Calculations on a (10-11)-oriented surface of La₂AuAl₆Ge₄ (lanthanum gold aluminum germanide) (R-3m) (7.3 Å thin film) with r²SCAN+SOC (remark: doubtful) yield an electronic density of states near the Fermi level (within about 0.2 eV) of 0.294 states/eV per atom. With optB88-vdW, we obtain for Na₂TiNi₂S₄ (sodium titanium nickel sulfide) (C2/m) an electronic density of states near the Fermi level (within about 0.2 eV) of 0.642 states/eV per atom.